Simulation summary

1. pristine Ir(111), surface Ir atom (bonded to 9 Ir, and to N of the adsorbate; 0.2 Å above the adsorbate-free surface's top heavy atom; one of 2 alike) beside intact adsorbed Hf(NMe2)4, areal coverage of 0.98 per square nanometer: r²SCAN ΔSCF on r²SCAN+rVV10 geometries (remark: its lab check passed, but had no case like this) EB(Ir 4f7/2) (EF = 0, calibrated to one experimental line) 60.69 eV, Ir 4f7/2 binding energy shift relative to the substrate peak -0.12 eV, initial-state component of the Ir 4f7/2 binding energy shift with respect to the substrate line -0.22 eV, final-state term of ΔEB(Ir 4f7/2) relative to the substrate peak 0.10 eV